Computed values

DFT-PBE predicts that ordered Ge0.125Si0.875 (R3) (remark: doubtful) has a DOS within ~0.2 eV of EF of 0.106 states/eV per atom.
revTPSS gives Cu3Au-type PtNi3 a DOS within ~0.2 eV of EF of 1.434 states/eV per atom, a spin polarization around the Fermi energy of -69.11 % and a largest on-site spin moment of 0.746 Bohr magnetons.